cubic LaAlO3 in Pm-3m, -3% uniaxial strain along [001], other dimensions held
functional: PET-OMat-S (machine-learned potential)
strain energy E_s: 11.10 meV atom⁻¹
uniaxial tensile stress (negative in compression): -11.17 GPa

rock-salt PbTe in Fm-3m, +1.5% uniaxial strain along [111]
functional: GW (G₀W₀@PBE)
calculated E_g^dir: 1.151 eV
measured: unstrained PbTe (rocksalt, Fm-3m): smallest direct gap = 0.32 eV (300 K, direct)

orthorhombic Rb2NiTe2 in Immm, #71, [100], [010] shear strain component = +1.5%
functional: PBE
wavenumber of the lowest-lying optical phonon at the Brillouin zone centre (negative if imaginary): 39.80 cm-1

orthorhombic ordered GaP0.5As0.5 in Pmn2_1, #31, (001)-plane biaxial strain: +1%
functional: HSE06@PBE
calculated E_g^dir: 1.774 eV
measured: GaP0.5As0.5 (alloy, F-43m): smallest direct gap = 2.04 eV (polycrystal, 1e+17 carriers per cm³, 300 K, electroreflectance)

Sr2HgB2O6 in R-3m
functional: r²SCAN
calculated E_g^dir: 1.907 eV

MnNiSSe, ultrathin sheet
functional: PBEsol
electronic DOS in a window of about ±0.2 eV centered on the Fermi energy: 0.500 states/eV per atom

orthorhombic LiAuCu in Imma, #74
functional: PBE
E_f: -0.27 eV per atom

cubic Rh3Ge in Pm-3m, #221, cell parameters taken from Pd3Ge
functional: PBE
electronic DOS in a window of about ±0.2 eV centered on the Fermi energy: 1.363 states/eV per atom
mean Fermi speed: 2.193 10⁵ m/s
shear modulus (VRH average): 40.22 GPa
Young's modulus (Voigt–Reuss–Hill average): 110.9 GPa
elastic tensor component C11: 175.3 GPa
elastic tensor component C12: 142.0 GPa